Computed values

Within DFT-r2SCAN, cubic perovskite CaNbO₃ is found to have a N(E) within ~0.2 eV of EF of 0.233 states/eV per atom. Within SCAN, Ru₂Th (Fd3̄m) (+2% biaxial strain parallel to (001)) (remark: doubtful: the average over energy may be far from the value at the Fermi level itself, and can even change the other way) is found to have a N(E) within ~0.2 eV of EF of 1.117 states/eV per atom. HgPbTe₂ (R3̄m) was studied in optB88-vdW, where its N(E) within ~0.2 eV of EF equals 0.370 states/eV per atom, its avg. Fermi velocity vF equals 6.234 10⁵ m/s, its modulus of rigidity (Hill average) equals 11.92 GPa, its isotropic Young's modulus in the Voigt–Reuss–Hill (VRH) scheme equals 32.56 GPa, its C11 equals 55.49 GPa and its C12 equals 33.78 GPa. Within DFT-PBE, TlGaBi2 (P-4m2) (remark: doubtful) is found to have a N(E) within ~0.2 eV of EF of 0.300 states/eV per atom.